When NbHfCo₄Si₄ in No. 65 (+1.6% uniaxial strain along [100]) is calculated with HSE12s, the D(E) averaged from about 0.2 eV below to about 0.2 eV above E_F is 0.305 states/eV per atom, the energy relative to the unstrained structure is 3.847 meV per atom and the tension-positive uniaxial stress is 5.923 GPa.
When W2RuPt in Pmmm is calculated with GGA-PBEsol, the D(E) averaged from about 0.2 eV below to about 0.2 eV above E_F is 0.578 states/eV per atom, the mean Fermi speed is 5.056 10⁵ m/s, the arithmetic mean of the Voigt and Reuss shear moduli is 164.2 GPa, the Young's modulus (Voigt–Reuss–Hill average) is 421.2 GPa, the polarization-averaged intraband plasma energy is 6.283 eV and the direction-averaged ρλ is 8.768 10⁻¹⁶ Ω m².
When CsKAsF6 in P3m1 is calculated with MS-PBEl, the D(E) averaged from about 0.2 eV below to about 0.2 eV above E_F is 0.523 states/eV per atom.
We ran r²SCAN on SnAuIn in No. 216 (on the lattice of InNiSn) and found that its D(E) averaged from about 0.2 eV below to about 0.2 eV above E_F is 0.229 states/eV per atom, its mean Fermi speed is 11.99 10⁵ m/s, its polarization-averaged intraband plasma energy is 6.735 eV and its direction-averaged ρλ is 13.93 10⁻¹⁶ Ω m².
When Ru₃MoSi₄ in No. 146 is calculated with r²SCAN, the D(E) averaged from about 0.2 eV below to about 0.2 eV above E_F is 0.587 states/eV per atom.
When CuPd₂Fe in No. 123 (+0.75% uniaxial strain along [001]) is calculated with HSE (remark: doubtful: the cells may be in different spin or electronic states, so their differences needn't come from the stated change), the D(E) averaged from about 0.2 eV below to about 0.2 eV above E_F is 0.272 states/eV per atom, the spin polarisation in the vicinity of the Fermi level is -24.93 %, the largest on-site spin moment is 3.551 Bohr magnetons and the tension-positive uniaxial stress is 0.213 GPa.
When AlRhRu in No. 63 is calculated with r²SCAN, the D(E) averaged from about 0.2 eV below to about 0.2 eV above E_F is 0.945 states/eV per atom.
When YCaC₄ in No. 65 (+3% uniaxial strain along [001]) is calculated with HISS, the D(E) averaged from about 0.2 eV below to about 0.2 eV above E_F is 0.128 states/eV per atom, the energy relative to the unstrained structure is 5.563 meV per atom and the tension-positive uniaxial stress is 4.006 GPa.
When SnAu in No. 187 is calculated with N12, the D(E) averaged from about 0.2 eV below to about 0.2 eV above E_F is 0.433 states/eV per atom and the mean Fermi speed is 10.47 10⁵ m/s.
When Al₄Zn₃Sr₂Si in No. 115 is calculated with r²SCAN, the D(E) averaged from about 0.2 eV below to about 0.2 eV above E_F is 0.287 states/eV per atom.
We ran r²SCAN on AlTa₆Ge in No. 200 and found that its D(E) averaged from about 0.2 eV below to about 0.2 eV above E_F is 1.196 states/eV per atom.
We ran AM05+SOC on Cu₂PtTi in No. 123 and found that its D(E) averaged from about 0.2 eV below to about 0.2 eV above E_F is 1.309 states/eV per atom.